| formula | symmetry | system | method | remark | result |
|---|---|---|---|---|---|
| tetragonal Rb2SeO2F4 | I4/mmm, tetragonal | - | hybrid DFT (HSE06) | - | mean electron effective mass 0.86 electron masses |
| tetragonal Sn2GeSi | P-4m2, tetragonal | -1.5% biaxial strain in the (001) plane, other dimensions held | revTPSS | - | energy relative to the unstrained cell 5.220 meV/atom; mean in-plane stress, positive in tension -2.078 GPa |
| 15R-zinc sulfide | - | +1.6% biaxial strain in the (0001) plane | AM05+U | - | energy relative to the unstrained cell 4.481 meV/atom; mean in-plane stress, positive in tension 2.393 GPa |
| orthorhombic NaO (sodium peroxide) | Cmce, orthorhombic | - | MN12-SX | - | calculated band gap 4.3 eV |
| tetragonal MgZn4Se5 | I-4m2, tetragonal | -4.5% biaxial strain in the (001) plane | LDA+U | - | calculated band gap 1.6 eV |
| rhombohedral Zn2Mg2SeTe3 | R3m, rhombohedral | - | DFT-PBEsol | - | mean electron effective mass 0.12 electron masses |
| rhombohedral alite (tricalcium silicate) | - | - | DFT-PBEsol | - | calculated smallest direct gap 3.275 eV |
| rhombohedral Co2NiGe2 | R3m, rhombohedral | - | r2SCAN+SOC | - | density of states within about 0.2 eV of the Fermi level 0.490 states/eV per atom |
| Pd6AgAu3Sn2 | Cm | - | AM05 | doubtful: it includes the strain energy of another functional's geometry | formation energy -0.3 eV per atom |
| cubic NaSrSb | F-43m, cubic | on the lattice of NaSrAs | TM | - | calculated smallest direct gap 1.557 eV |
| tetragonal ZrTiAg | I4mm, tetragonal | +2% uniaxial strain along [100], other dimensions held | EAM (force field) | - | lowest optical phonon at the zone centre (negative if imaginary) 106.2 cm⁻¹ |
| monoclinic Cs2Mg2Au2Se3S | Cm, monoclinic | - | DFT (LDA) | doubtful: it includes the strain energy of another functional's geometry | formation energy -1.0 eV per atom |
| Be2CuInS4 | I-42m | - | r2SCAN+D4 | - | mean electron effective mass 0.30 electron masses |
| K2ZnSe2 | Immm | - | DFT-PBEsol | - | volume 28 Å³ per atom |
| L10 VIr | P4/mmm | +1.8% shear strain between [110] and [001] | MACE-MPA-0 (machine-learned potential) | - | lowest optical phonon at the zone centre (negative if imaginary) 103.5 cm⁻¹ |
| monoclinic As3PSe6 | Pm, monoclinic | - | BEEF-vdW | - | formation energy -0.1 eV per atom |
| trigonal NaSrGaF6 | P312, trigonal | - | DFT-PBEsol | - | static dielectric constant 7 |
| trigonal Cu2Ga3 | P-3m1, trigonal | +2.25% uniaxial strain along [0001] | AM05 | - | density of states within about 0.2 eV of the Fermi level 0.357 states/eV per atom; energy relative to the unstrained cell 2.917 meV/atom; uniaxial stress, positive in tension 2.322 GPa |
| cubic LiTiRhPb | F-43m, cubic | - | LDA (VWN) | doubtful | hole mass (harmonic mean over directions) 0.963 m_e |
| Cd2In2O5 | R3m | - | SCAN+rVV10 | doubtful: it includes the strain energy of another functional's geometry | formation energy -1.5 eV per atom |
| FeMn3Al4 | P4/mmm | - | r2SCAN+SOC | - | net magnetic moment 1.1 μB per atom |
| rhombohedral CaCd3ZnTe5 | R3m, rhombohedral | - | DFT (LDA) | - | mean electron effective mass 0.08 electron masses |
| Cu2InBSe4 | I-4 | - | DFT-PBEsol | - | calculated band gap 0.6 eV |
| tetragonal PtPd2Ga | P4/mmm, tetragonal | - | r2SCAN-L | - | volume 15 Å³ per atom |